Simulation summary

CdZn2O3 (Cm, no. 8) by HSE06@PBE -> calculated maximum gap around the Fermi energy 1.785 eV, calculated ε(lowest unoccupied) − ε(highest occupied) 1.785 eV
VPBr (P6_3mc, no. 186) by PBE+D3(BJ) -> lattice constant a 3.275 Å, cell length c 11.73 Å
Au3In (I4/mmm, no. 139) by PET-OMAD-S (machine-learned potential) -> formation energy per atom -0.12 eV/atom
In4N3P (P-43m, no. 215), neutral P self-interstitial, calculated in a cell of 32 atoms by LDA (remark: doubtful) -> M_tot per cell 0.000 μ_B, maximum atom-resolved spin moment 0.000 μ_B
α-ThSi2-type LaSi2 (I4_1/amd, no. 141), (100) face, t_film = 8.5 Å by r²SCAN+SOC (remark: doubtful: it includes the strain energy of another functional's geometry) -> surface energy σ 1.09 J/m²
NaAgClBr (R3m, no. 160), (11-20) face, t_film = 6.2 Å by HSE06 -> calculated E_g 3.87 eV
Sn3Ge3P8 (P-6, no. 174) by r²SCAN -> volume per atom 26.4 Å^3/atom
hexagonal MoTe2, nanosheet, 2L by LDA -> cleavage energy 0.24 J/m²
NiAs2, (001) surface slab, thickness ~9 Å, Fe replacing the outermost Ni atoms by PBEsol -> magnetization M 0.17 μB per atom
Pb2FeTaO6 (Fm-3m) by PBE (remark: not the ground state) -> magnetization M 0.50 μB per atom
Ag, (0001) film, about 7 Å thick, with Co for the outermost Ag by RPBE -> work function φ 4.66 eV
KLaTi2O6 (Amm2, no. 38) by PBE -> calculated maximum gap around the Fermi energy 2.163 eV, calculated ε(lowest unoccupied) − ε(highest occupied) 2.163 eV
Tl4Al4P4SbAs3 (P3m1, no. 156) by PBE -> volume per atom 26.7 Å^3/atom
Sc2InN3 (P-3m1, no. 164), (10-10) face, t_film = 11.1 Å by r²SCAN -> surface energy σ 3.05 J/m²
Mg4CdCuO6 (P2/m, no. 10) by PBE -> calculated maximum gap around the Fermi energy 1.389 eV, calculated ε(lowest unoccupied) − ε(highest occupied) 0.380 eV
Al5InAs6 (Cm, no. 8) by PBEsol -> formation energy per atom -0.39 eV/atom